r²SCAN+SOC run on Sc6GeS5 (C2/m, #12), (010) slab, 5.5 Å film finished: computed band gap = 0.00 eV
r²SCAN run on ordered In0.5Al0.5Se (I4/mcm, #140), (100) slab, 4.1 Å film finished: computed band gap = 0.18 eV
r²SCAN run on AgCu5 (Amm2), (110) surface, 4.4 Å film finished: computed band gap = 0.00 eV
PBEsol run on RbLiCdTe2 (I-4m2, #119) finished: computed band gap = 1.41 eV
r²SCAN run on Ru2CoCuAl2 (P4/mmm, #123), (110) slab, 6.1 Å film finished: computed band gap = 0.00 eV
HSE06 run on Au3In3Sb (R-3) finished: computed band gap = 0.00 eV
HSE06 run on LaAlGe2 (P-3m1, #164) finished: computed band gap = 0.00 eV
WC run on Mo2CoNi3Si6 (Pm, #6) finished: computed band gap = 0.00 eV